* slab model of the monoclinic HfO2 (001) surface (P21/c, free-standing, 6 cation layers), (2×1) slab cell, clean, 1 Ta-for-Hf and 1 N-for-O substitutions per 53 Å² surface unit cell, dopants in the surface cation plane: r2SCAN+rVV10 (remark: not checked against measurements) energy of solution with monoclinic TaON as reactant and monoclinic HfO2 as product -0.103 eV per Ta, change in vacuum-level offset upon doping (face nearer the dopants minus far face) -0.41 eV